Calculated properties

Within r2SCAN, tetragonal K2(BF4)Cl (space group P-4m2) is found to have an E_form of -2.93 eV atom⁻¹.

YCo2Ru2B4 (space group Pmmn) was studied in r2SCAN, where its E_form equals -0.44 eV atom⁻¹.

orthorhombic cesium lead indium selenide CsPbInSe3 (space group Cmcm) was studied in r2SCAN+rVV10, where its E_form equals -0.94 eV atom⁻¹.

Within r2SCAN, rhombohedral thallium mercury zinc fluoride Tl2HgZnF6 (space group R-3) is found to have an E_form of -2.04 eV atom⁻¹.